crystal  symmetry  case  method  result
TiMo<sub>4</sub>Co<sub>3</sub>  R-3m  -  r2SCAN  density 9.00 g/cm³; energy above competing phases 130 meV/atom; cohesive energy 5.15 eV/atom; states at Fermi level 0.62 per eV per atom
Sc2BiTe  P-6m2  (10-10) surface  r2SCAN  surface energy 0.76 J/m²
CaMg<sub>5</sub>Ni<sub>2</sub>O<sub>8</sub>  I4/mmm  -  r2SCAN  density 4.34 g/cm³; cohesive energy 5.17 eV/atom
NiGe(BO<sub>3</sub>)<sub>2</sub>  R-3  double counting: following, bands: pbesol, kelvin: 600  PBEsol+DMFT at 600 K  magnetic ions' share of the states at the poorer edge of the gap by DMFT, taken as 0 if there is no gap or a wide band sets it 6 %
MnCrF<sub>7</sub>  C2  -  r²SCAN+U+rVV10  formation energy -2.71 eV per atom
TiTa2V2C4As  P63/mmc  -  PBEsol  formation energy -0.74 eV per atom
YTaF<sub>8</sub>  Pc  -  r²SCAN+rVV10  density 5.75 g/cm³; energy above competing phases 15 meV/atom; cohesive energy 5.87 eV/atom
Hf4ZrC5  I4/m  -  the RPA on the bulk modulus (on r²SCAN's orbitals)  bulk modulus by the RPA 248 GPa
TaCO4  P42/mnm  -  r2SCAN  magnetic moment 0.00 μB per atom
Rb<sub>2</sub>PdCr<sub>2</sub>Se<sub>4</sub>  Fmmm  -  r²SCAN+rVV10  bulk modulus 25 GPa
Fe<sub>2</sub>GeAs  P-6m2  -  r2SCAN  lead of the best altermagnetic order over the best other -190.1 meV per magnetic atom
TaMn<sub>2</sub>Fe<sub>6</sub>(021) slab  Imm2  -  r2SCAN  surface energy 2.41 J/m²
LaV<sub>3</sub>O<sub>6</sub>  P2<sub>1</sub>2<sub>1</sub>2<sub>1</sub>  -  r²SCAN+U  density 5.56 g/cm³; energy above competing phases 30 meV/atom
CaMnHf<sub>2</sub>Se<sub>6</sub>  I4<sub>1</sub>/amd  -  r2SCAN  density 5.79 g/cm³; energy above competing phases 69 meV/atom; cohesive energy 4.84 eV/atom
MgSn18S41  P1  -  r²SCAN+rVV10  formation energy -0.48 eV per atom
YBiSnO<sub>6</sub>  P2/c  -  r²SCAN+rVV10  magnetic moment 0.00 μB per atom